First-principles data

r2SCAN+rVV10 run on unsupported 3-cation-layer (001) slab cleaved from ferroelectric o-HfO2 (Pca21), polarization along the c axis, (1×2) surface cell, 1 O²⁻ added to the positive side and 1 removed from the negative side per 52 Å² (remark: not checked against measurements; it may have no barrier to the lower form; only metastable) finished: ⟨d_bond⟩ in cation layer 1 from the P+ face = 2.038 Å, ⟨d_bond⟩ in cation layer 2 from the P+ face = 2.116 Å, ⟨d_bond⟩ in cation layer 3 from the P+ face = 2.067 Å